DFT results

compound & symmetry & case & functional & remark & result \\
\hline
Sc$_{2}$HfN$_{2}$ & R$\bar{3}$m & - & MS0 & - & mean density of states in a window of roughly ±0.2 eV centred on E$_{F}$ 0.456 states/eV per atom \\
Ta5V & Cmmm & +2.25% biaxial strain in the (010) plane, other dimensions held & HISS & - & mean density of states in a window of roughly ±0.2 eV centred on E$_{F}$ 0.965 states/eV per atom; strain-induced change in total energy 24.97 meV/atom; half-trace of the in-plane stress tensor (compression negative) 9.431 GPa \\
YTaGe & P4/nmm & - & DFT-HSE06 & - & mean density of states in a window of roughly ±0.2 eV centred on E$_{F}$ 0.807 states/eV per atom \\
HfNb$_{2}$Si$_{2}$C$_{5}$ & P3m1 & - & DFT-r2SCAN & - & mean density of states in a window of roughly ±0.2 eV centred on E$_{F}$ 0.331 states/eV per atom \\
Mg$_{2}$PtSn & P6$_{3}$/mmc & - & r²SCAN+D3(BJ)-ATM & - & mean density of states in a window of roughly ±0.2 eV centred on E$_{F}$ 0.193 states/eV per atom \\
Sc2SbSe & R3m & - & DFT-HSE06 & - & mean density of states in a window of roughly ±0.2 eV centred on E$_{F}$ 0.583 states/eV per atom; mean Fermi speed 3.412 10⁵ m/s \\
CdSiN2 & R-3m & - & DFT-r2SCAN & - & mean density of states in a window of roughly ±0.2 eV centred on E$_{F}$ 0.163 states/eV per atom; mean Fermi speed 2.238 10⁵ m/s \\
In4NP3 & R3m & +2% biaxial strain in the (0001) plane & DFT-HSE06 & doubtful: the average over energy may be far from the value at the Fermi level itself, and can even change the other way & mean density of states in a window of roughly ±0.2 eV centred on E$_{F}$ 0.030 states/eV per atom \\